Calculations on Al2FeTa6 (space group P-62m, no. 189) with r²SCAN yield a lattice constant a of 7.329 Å, a lattice constant c of 3.223 Å, a density of 13.24 g/cm³, a mean distance to the nearest neighbour of 2.620 Å and a mean distance from Al to its 9 nearest neighbours of 2.763 Å.

With r²SCAN, we obtain for the (001) surface of SnGe2 (space group Cmcm) (3.4 Å film, hydrogen-capped) a distance between the film's outermost nuclei other than H of 0.955 Å and a shortest distance between two atoms other than H of 2.443 Å.